| Formula | Case | Method | Result |
|---|---|---|---|
| neutral Rh atom interacting with a second neutral Rh atom in vacuum | putative electronic ground state | scalar-relativistic r2SCAN | highest occupied one-electron energy level at an internuclear separation of 0.35 Å -4.45 eV; highest occupied one-electron energy level at an internuclear separation of 0.4 Å -4.88 eV; highest occupied one-electron energy level at an internuclear separation of 0.45 Å -4.74 eV; highest occupied one-electron energy level at an internuclear separation of 0.5 Å -4.61 eV; highest occupied one-electron energy level at an internuclear separation of 0.6 Å -4.78 eV; highest occupied one-electron energy level at an internuclear separation of 0.7 Å -4.14 eV |
| an isolated pair of neutral B and Tc atoms | lowest electronic state found | scalar-relativistic r2SCAN | highest occupied one-electron energy level at an internuclear separation of 1.5 Å -5.01 eV |
| an isolated pair of neutral Cr and La atoms | lowest electronic state found | scalar-relativistic r2SCAN | highest occupied one-electron energy level at an internuclear separation of 0.7 Å -2.65 eV; highest occupied one-electron energy level at an internuclear separation of 0.8 Å -3.89 eV; highest occupied one-electron energy level at an internuclear separation of 0.9 Å -3.02 eV; highest occupied one-electron energy level at an internuclear separation of 1 Å -3.14 eV; highest occupied one-electron energy level at an internuclear separation of 1.1 Å -4.17 eV; highest occupied one-electron energy level at an internuclear separation of 1.2 Å -3.92 eV |
| an isolated pair of neutral Be and Ne atoms | lowest electronic state found | scalar-relativistic r2SCAN | highest occupied one-electron energy level at an internuclear separation of 0.25 Å -3.76 eV; highest occupied one-electron energy level at an internuclear separation of 0.3 Å -3.73 eV; highest occupied one-electron energy level at an internuclear separation of 0.35 Å -3.72 eV; highest occupied one-electron energy level at an internuclear separation of 0.4 Å -3.19 eV; highest occupied one-electron energy level at an internuclear separation of 0.45 Å -2.33 eV; highest occupied one-electron energy level at an internuclear separation of 0.5 Å -3.93 eV |
| two-atom system of uncharged He and Pb in free space | putative electronic ground state | scalar-relativistic r2SCAN | highest occupied one-electron energy level at an internuclear separation of 0.35 Å -5.96 eV; highest occupied one-electron energy level at an internuclear separation of 0.4 Å -6.07 eV; highest occupied one-electron energy level at an internuclear separation of 0.45 Å -6.07 eV; highest occupied one-electron energy level at an internuclear separation of 0.5 Å -6.06 eV; highest occupied one-electron energy level at an internuclear separation of 0.6 Å -5.98 eV; highest occupied one-electron energy level at an internuclear separation of 0.7 Å -5.78 eV |
| an isolated pair of neutral Li and W atoms | lowest electronic state found | scalar-relativistic r2SCAN | highest occupied one-electron energy level at an internuclear separation of 0.4 Å -5.90 eV; highest occupied one-electron energy level at an internuclear separation of 0.45 Å -5.98 eV; highest occupied one-electron energy level at an internuclear separation of 0.5 Å -5.61 eV; highest occupied one-electron energy level at an internuclear separation of 0.6 Å -5.03 eV; highest occupied one-electron energy level at an internuclear separation of 0.7 Å -4.73 eV; highest occupied one-electron energy level at an internuclear separation of 0.8 Å -4.62 eV |
| two-atom system of uncharged H and C in free space | putative electronic ground state | scalar-relativistic r2SCAN | highest occupied one-electron energy level at an internuclear separation of 0.25 Å -7.84 eV; highest occupied one-electron energy level at an internuclear separation of 0.3 Å -7.51 eV; highest occupied one-electron energy level at an internuclear separation of 0.35 Å -7.28 eV; highest occupied one-electron energy level at an internuclear separation of 0.4 Å -7.13 eV; highest occupied one-electron energy level at an internuclear separation of 0.45 Å -7.02 eV; highest occupied one-electron energy level at an internuclear separation of 0.5 Å -6.95 eV |
| two-atom system of uncharged V and Xe in free space | putative electronic ground state | scalar-relativistic r2SCAN | highest occupied one-electron energy level at an internuclear separation of 2.2 Å -2.66 eV; highest occupied one-electron energy level at an internuclear separation of 2.4 Å -2.64 eV; highest occupied one-electron energy level at an internuclear separation of 2.6 Å -2.65 eV; highest occupied one-electron energy level at an internuclear separation of 2.8 Å -2.67 eV; highest occupied one-electron energy level at an internuclear separation of 3 Å -2.69 eV |
| an isolated pair of neutral La and Lu atoms | lowest electronic state found | scalar-relativistic r2SCAN | highest occupied one-electron energy level at an internuclear separation of 0.4 Å -4.80 eV; highest occupied one-electron energy level at an internuclear separation of 0.45 Å -2.79 eV; highest occupied one-electron energy level at an internuclear separation of 0.5 Å -4.41 eV; highest occupied one-electron energy level at an internuclear separation of 0.6 Å -4.12 eV; highest occupied one-electron energy level at an internuclear separation of 0.7 Å -1.80 eV; highest occupied one-electron energy level at an internuclear separation of 0.8 Å -3.69 eV |
| two-atom system of uncharged B and Si in free space | putative electronic ground state | scalar-relativistic r2SCAN | highest occupied one-electron energy level at an internuclear separation of 1.3 Å -6.23 eV; highest occupied one-electron energy level at an internuclear separation of 1.4 Å -5.90 eV; highest occupied one-electron energy level at an internuclear separation of 1.5 Å -5.58 eV; highest occupied one-electron energy level at an internuclear separation of 1.6 Å -5.67 eV |
| neutral Ti atom interacting with a second neutral Ti atom in vacuum | putative electronic ground state | scalar-relativistic r2SCAN | highest occupied one-electron energy level at an internuclear separation of 0.5 Å -3.93 eV; highest occupied one-electron energy level at an internuclear separation of 0.6 Å -3.66 eV; highest occupied one-electron energy level at an internuclear separation of 0.7 Å -7.10 eV; highest occupied one-electron energy level at an internuclear separation of 0.8 Å -5.79 eV; highest occupied one-electron energy level at an internuclear separation of 0.9 Å -5.08 eV; highest occupied one-electron energy level at an internuclear separation of 1 Å -4.61 eV |
| two-atom system of uncharged P and As in free space | putative electronic ground state | scalar-relativistic r2SCAN | highest occupied one-electron energy level at an internuclear separation of 0.2 Å -4.01 eV; highest occupied one-electron energy level at an internuclear separation of 0.25 Å -3.71 eV; highest occupied one-electron energy level at an internuclear separation of 0.3 Å -3.74 eV; highest occupied one-electron energy level at an internuclear separation of 0.35 Å -3.41 eV; highest occupied one-electron energy level at an internuclear separation of 0.4 Å -4.10 eV; highest occupied one-electron energy level at an internuclear separation of 0.45 Å -3.21 eV |
| two-atom system of uncharged Al and Co in free space | putative electronic ground state | scalar-relativistic r2SCAN | highest occupied one-electron energy level at an internuclear separation of 1.6 Å -4.31 eV; highest occupied one-electron energy level at an internuclear separation of 1.8 Å -4.31 eV; highest occupied one-electron energy level at an internuclear separation of 2 Å -4.10 eV |
| an isolated pair of neutral Ru and Re atoms | lowest electronic state found | scalar-relativistic r2SCAN | highest occupied one-electron energy level at an internuclear separation of 0.8 Å -3.91 eV; highest occupied one-electron energy level at an internuclear separation of 0.9 Å -4.04 eV; highest occupied one-electron energy level at an internuclear separation of 1 Å -4.42 eV; highest occupied one-electron energy level at an internuclear separation of 1.1 Å -3.55 eV; highest occupied one-electron energy level at an internuclear separation of 1.2 Å -3.82 eV; highest occupied one-electron energy level at an internuclear separation of 1.3 Å -3.85 eV |
| two-atom system of uncharged He and Pt in free space | putative electronic ground state | scalar-relativistic r2SCAN | highest occupied one-electron energy level at an internuclear separation of 2.4 Å -5.27 eV; highest occupied one-electron energy level at an internuclear separation of 2.6 Å -5.28 eV |
| an isolated pair of neutral Zr and Os atoms | lowest electronic state found | scalar-relativistic r2SCAN | highest occupied one-electron energy level at an internuclear separation of 1.4 Å -3.51 eV; highest occupied one-electron energy level at an internuclear separation of 1.5 Å -3.67 eV; highest occupied one-electron energy level at an internuclear separation of 1.6 Å -3.89 eV; highest occupied one-electron energy level at an internuclear separation of 1.8 Å -4.39 eV; highest occupied one-electron energy level at an internuclear separation of 2 Å -4.01 eV |